According to r2SCAN+rVV10, Rb₄SrGd₂ThO₈ in #12 has a bulk modulus of 79 GPa.